Relaxed structures from a DFT study of Pt(MeCp)Me3 adsorbed on fluorinated monoclinic ZrO2(-111), with 18.0 F per nm²

They can include metastable forms and reference structures, such as a clean host or a free molecule. Learned potentials proposed many of the starting structures, and made any amorphous part.

A slab (C9F48H16O48PtZr36), relaxed in r2SCAN+rVV10 with the first 48 atoms held:
158
Lattice="11.9703 0 0 -4.9808 11.1149 0 0 0 32" pbc="T T F"
F 9.416 1.998 5.005
F 3.769 5.708 5.004
F -1.879 9.416 5
F 6.556 1.361 5.582
F 0.907 5.067 5.582
F 7.224 8.771 5.582
F 2.499 2.95 5.812
F 8.819 6.657 5.812
F 3.168 10.36 5.813
F -0.054 2.424 5.918
F 6.268 6.127 5.92
F 0.618 9.832 5.919
F 1.662 0.015 6.116
F 7.983 3.722 6.116
F 2.332 7.427 6.116
F 10.669 0.321 6.457
F 5.018 4.027 6.457
F -0.633 7.733 6.457
Zr 9.733 2.516 6.792
Zr 4.082 6.221 6.792
Zr -1.568 9.925 6.79
O 4.276 0.652 6.855
O -1.375 4.358 6.854
O 4.945 8.062 6.856
Zr 6.382 0.217 7.083
Zr 0.731 3.923 7.081
Zr 7.05 7.628 7.082
Zr 3.832 2.529 7.253
Zr -1.818 6.235 7.253
Zr 4.502 9.94 7.253
F 8.421 0.907 7.529
F 2.77 4.612 7.528
F -2.88 8.319 7.529
Zr 0.495 0.382 7.725
Zr 6.815 4.087 7.724
Zr 1.165 7.793 7.724
F 1.828 2.098 7.913
F 8.149 5.802 7.914
F 2.499 9.507 7.915
O 5.924 2.207 7.965
O 0.273 5.912 7.965
O 6.593 9.617 7.966
O -0.662 2.122 8.224
O 5.658 5.827 8.225
O 0.008 9.533 8.225
O 8.57 3.279 8.473
O 2.92 6.984 8.473
O -2.73 10.69 8.473
O 3.851 2.967 9.196
O -1.798 6.668 9.206
O 4.521 10.372 9.198
O 6.655 0.24 9.509
O 1.002 3.951 9.514
O 7.33 7.653 9.524
O 0.224 0.285 9.84
O 6.543 3.994 9.838
O 0.893 7.699 9.841
Zr 5.557 2.019 10.123
Zr -0.096 5.728 10.137
Zr 6.226 9.43 10.129
O 4.25 0.461 10.298
Zr -0.286 2.363 10.334
O -1.399 4.167 10.319
Zr 6.039 6.068 10.341
O 4.921 7.872 10.312
Zr 0.384 9.772 10.335
Zr 8.604 3.539 10.543
Zr 2.957 7.246 10.544
Zr -2.691 10.953 10.539
O 9.719 1.736 10.556
O 4.073 5.442 10.568
O -1.58 9.146 10.566
Zr 8.419 0.18 10.746
Zr 2.77 3.883 10.746
Zr -2.873 7.581 10.765
O 1.774 1.911 11.026
O 8.101 5.605 11.039
O 2.448 9.318 11.033
O 7.316 1.957 11.364
O 1.673 5.666 11.371
O -3.977 9.367 11.385
O 4.474 2.928 11.678
O -1.172 6.635 11.711
O 5.146 10.354 11.676
O -0.263 2.605 12.404
O 6.075 6.334 12.408
O 0.419 10.049 12.402
O 2.676 0.104 12.644
O 8.974 3.764 12.657
O 3.331 7.495 12.663
O 2.401 3.688 12.893
O -3.249 7.381 12.909
O 3.068 11.109 12.9
F 0.179 0.097 12.974
F 6.492 3.803 12.964
F 0.845 7.526 12.957
Zr 1.51 1.819 13.142
Zr 2.179 9.235 13.14
Zr 7.83 5.515 13.151
F 6.195 8.705 13.337
F 5.55 1.281 13.359
F -0.082 4.961 13.351
Zr 4.489 3.36 13.623
Zr 5.155 10.778 13.627
Zr -1.142 7.07 13.668
Zr 7.594 1.981 13.794
Zr 1.961 5.678 13.788
Zr -3.709 9.381 13.752
O 9.696 1.544 14.026
O 4.069 5.245 13.986
O -1.608 8.958 13.957
Zr -1.412 3.38 14.09
Zr 4.914 7.093 14.106
Zr -0.751 10.798 14.091
F 3.295 1.872 14.434
F -2.33 5.539 14.402
F 3.956 9.292 14.434
F 0.348 2.183 14.756
F 6.657 5.866 14.763
F 1.002 9.574 14.755
F -2.917 10.861 14.948
F 8.38 3.47 14.973
F 0.302 6.597 15.028
F 2.794 7.141 14.988
F 5.831 2.944 15.066
F 6.471 10.369 15.077
F 8.002 8.222 15.221
F 7.422 0.822 15.288
F 1.835 4.499 15.278
F 4.559 0.189 15.884
F -1.09 3.879 15.89
F 5.256 7.62 15.892
H -0.174 8.468 16.771
H -1.21 5.977 16.893
C -1.722 6.896 17.134
C -1.178 8.209 17.075
C -2.154 9.118 17.592
H 6.713 9.124 17.614
C -3.036 6.995 17.701
H -2.053 10.191 17.653
H 8.245 6.178 17.852
C -3.308 8.365 17.96
C 7.377 8.923 18.459
H 7.531 9.857 18.999
H 6.867 8.22 19.119
Pt -1.509 7.687 19.33
H 1.064 8.13 19.463
H -0.051 5.582 19.894
H -1.779 5.219 20.143
C 0.24 8.435 20.112
H 0.18 9.524 20.138
C -0.989 5.954 20.308
H -2.688 9.298 20.998
H 0.426 8.061 21.117
C -2.375 8.257 21.099
H -3.245 7.624 21.281
H -0.869 6.115 21.378
H -1.686 8.17 21.938

A slab (C9F48H16O48PtZr36), relaxed in r2SCAN+rVV10 with the first 48 atoms held:
158
Lattice="11.9703 0 0 -4.9808 11.1149 0 0 0 32" pbc="T T F"
F 9.416 1.998 5.005
F 3.769 5.708 5.004
F -1.879 9.416 5
F 6.556 1.361 5.582
F 0.907 5.067 5.582
F 7.224 8.771 5.582
F 2.499 2.95 5.812
F 8.819 6.657 5.812
F 3.168 10.36 5.813
F -0.054 2.424 5.918
F 6.268 6.127 5.92
F 0.618 9.832 5.919
F 1.662 0.015 6.116
F 7.983 3.722 6.116
F 2.332 7.427 6.116
F 10.669 0.321 6.457
F 5.018 4.027 6.457
F -0.633 7.733 6.457
Zr 9.733 2.516 6.792
Zr 4.082 6.221 6.792
Zr -1.568 9.925 6.79
O 4.276 0.652 6.855
O -1.375 4.358 6.854
O 4.945 8.062 6.856
Zr 6.382 0.217 7.083
Zr 0.731 3.923 7.081
Zr 7.05 7.628 7.082
Zr 3.832 2.529 7.253
Zr -1.818 6.235 7.253
Zr 4.502 9.94 7.253
F 8.421 0.907 7.529
F 2.77 4.612 7.528
F -2.88 8.319 7.529
Zr 0.495 0.382 7.725
Zr 6.815 4.087 7.724
Zr 1.165 7.793 7.724
F 1.828 2.098 7.913
F 8.149 5.802 7.914
F 2.499 9.507 7.915
O 5.924 2.207 7.965
O 0.273 5.912 7.965
O 6.593 9.617 7.966
O -0.662 2.122 8.224
O 5.658 5.827 8.225
O 0.008 9.533 8.225
O 8.57 3.279 8.473
O 2.92 6.984 8.473
O -2.73 10.69 8.473
O 3.852 2.962 9.198
O -1.799 6.673 9.197
O 4.521 10.373 9.205
O 6.66 0.242 9.521
O 1.004 3.946 9.511
O 7.323 7.654 9.515
O 0.223 0.289 9.841
O 6.544 3.99 9.84
O 0.893 7.699 9.839
Zr 5.557 2.019 10.128
Zr -0.094 5.725 10.125
Zr 6.225 9.432 10.135
O 4.253 0.461 10.312
Zr -0.284 2.362 10.336
O -1.401 4.167 10.303
Zr 6.035 6.067 10.333
O 4.922 7.871 10.319
Zr 0.388 9.772 10.341
Zr 8.609 3.541 10.54
Zr 2.955 7.244 10.543
Zr -2.693 10.949 10.544
O 9.72 1.736 10.564
O 4.068 5.441 10.557
O -1.577 9.146 10.566
Zr 2.769 3.884 10.747
Zr -2.88 7.589 10.748
Zr 8.425 0.172 10.762
O 1.78 1.908 11.03
O 8.097 5.614 11.027
O 2.45 9.312 11.04
O 7.323 1.955 11.381
O 1.666 5.663 11.367
O -3.977 9.37 11.369
O 4.477 2.94 11.68
O -1.175 6.635 11.681
O 5.146 10.342 11.705
O -0.251 2.632 12.399
O 6.057 6.301 12.402
O 0.421 10.03 12.409
O 2.667 0.087 12.659
O 8.986 3.797 12.652
O 3.329 7.476 12.657
O 2.4 3.698 12.901
O -3.251 7.393 12.898
O 3.067 11.091 12.914
F 0.179 0.112 12.963
F 6.5 3.798 12.973
F 0.843 7.506 12.971
Zr 1.513 1.822 13.138
Zr 7.829 5.523 13.139
Zr 2.181 9.22 13.152
F 5.538 1.285 13.348
F 6.234 8.656 13.336
F -0.099 4.983 13.359
Zr 4.489 3.368 13.628
Zr -1.162 7.066 13.627
Zr 5.178 10.776 13.657
Zr 7.595 1.972 13.76
Zr 1.943 5.683 13.794
Zr -3.702 9.377 13.803
O 9.698 1.547 13.965
O 4.044 5.248 14.025
O -1.59 8.949 14.002
Zr -1.417 3.387 14.094
Zr 4.909 7.085 14.091
Zr -0.742 10.795 14.103
F 3.292 1.879 14.432
F -2.353 5.57 14.431
F 3.992 9.259 14.415
F 0.343 2.184 14.748
F 6.671 5.887 14.755
F 1.014 9.584 14.764
F 8.395 3.436 14.967
F 2.724 7.179 14.968
F 6.584 10.28 15.023
F -2.881 10.856 14.981
F 5.814 2.956 15.071
F 0.175 6.645 15.07
F 7.375 0.832 15.262
F 1.771 4.53 15.292
F 8.14 8.199 15.291
F 4.57 0.196 15.891
F -1.104 3.876 15.894
F 5.213 7.563 15.895
H 3.23 8.931 16.842
H 9.073 1.401 16.88
C 9.813 0.679 17.194
H -0.252 1.873 17.249
H 2.435 10.454 17.274
C 11.209 0.939 17.427
C 3.23 9.762 17.549
C 4.56 10.443 17.57
C 6.809 10.863 17.918
C 5.786 9.87 18.023
H -4.122 10.727 18.176
H 5.92 8.845 18.333
H 2.993 9.341 18.527
Pt 10.265 0.511 19.496
H 9.397 2.975 19.49
H 7.749 0.334 20.166
C 10.038 2.435 20.189
H -0.953 2.915 20.23
C 8.661 0.021 20.681
H 3.672 10.052 20.816
H 0.403 0.66 21.028
C 11.386 0.227 21.193
H 9.587 2.459 21.18
H 6.497 10.27 21.375
H 8.698 0.497 21.66
H 10.928 0.702 22.059
